Calculated properties

Crystal	Symmetry	System	Functional	Remark	Result	measured
Ag5Au	P-62m, #189	(10-10) surface, 12.9 Å thick film	GAM	doubtful: it includes the strain energy of another functional's geometry	surface energy per unit area 0.71 J/m^2	-
Pt3Si8Ti4Zr	Pm, #6	-	DFT-PBEsol	-	density of electronic states g(E) within roughly 0.4 eV on either side of the Fermi level 0.539 states/eV per atom	-
AgSSeY	R-3m, #166	(0001) surface, 10.9 Å thick film	DFT-HSE06	-	calculated direct band gap 2.522 eV	-
UAs (uranium arsenide)	Pm-3m, #221	(1 1 0) surface, 7.3 Å thick film	HSEsol	-	calculated energy gap 0.00 eV	bulk UAs (Fm-3m): band gap = 0 eV (a metal, no gap)
Y5Ir2O12	C2/m	-	DFT-PBEsol	-	net spin moment 0.03 μB per atom	-
1T-silicon ditelluride	-	Br_Te, on 1 of 18 sublattice sites	PET-OMat-S (machine-learned potential)	doubtful: it includes the strain energy of another functional's geometry	energy of substitution -1.05 eV	-
BP2Ti6	P-62m, #189	neutral v_Ti (12-fold site), 27-atom supercell, referenced to the pure elements	r2SCAN+D3(BJ)-ATM	-	E_form 3.71 eV	-
Cl2Co3O10Se4	C2/m, #12	Cu_Co (site 2 of 2), on 1 of 6 sublattice sites	DFT-HSE06	doubtful	calculated widest DOS gap near the Fermi level E_F 2.865 eV	-